{"compound": "gas-phase protolysis Ru(CH3)Cp(CO)2 + HCOOH → Ru(HCOO)(CH3)(CO)2 + CpH", "method": "r2SCAN-D4//ωB97X-D3(BJ)", "remark": "the same calculation in ωB97M-V missed its lab check on transition metals' reaction enthalpies", "molar reaction enthalpy ΔrH at T = 298 K [kJ mol⁻¹]": 79.9}
{"compound": "gas-phase abstraction Ta((CH3)3CN)(N(CH3)2)3 + OH → Ta(CH3C(CH2)(CH3)N)(N(CH3)2)3 + H2O", "method": "PW6B95-D3(BJ)//ωB97X-D3(BJ)", "remark": "the same calculation in ωB97M-V missed its lab check on transition metals' reaction enthalpies", "molar reaction enthalpy ΔrH at T = 298 K [kJ mol⁻¹]": -60.1}
{"compound": "the gas-phase protolysis MoF5 + HN(CH3)2 → Mo(N(CH3)2)F4 + HF", "method": "r2SCAN-D4//ωB97X-D3(BJ)", "remark": "the same calculation in ωB97M-V missed its lab check on transition metals' reaction enthalpies", "molar reaction enthalpy ΔrH at T = 298 K [kJ mol⁻¹]": -47.2}
{"compound": "protonolysis reaction AlH(CH3)2 + CH3C(O)OH → Al(CH3C(O)O)(CH3)2 + H2 in the gas phase", "method": "ωB97M-V//ωB97X-D3(BJ)", "molar reaction enthalpy ΔrH at T = 298 K [kJ mol⁻¹]": -208.2, "ΔG of reaction at 100 °C and 1 bar [kJ mol⁻¹]": -182.9, "ΔG of reaction at 200 °C and 1 bar [kJ mol⁻¹]": -176.5, "ΔG of reaction at 300 °C and 1 bar [kJ mol⁻¹]": -170.3, "ΔG of reaction at 400 °C and 1 bar [kJ mol⁻¹]": -164.4}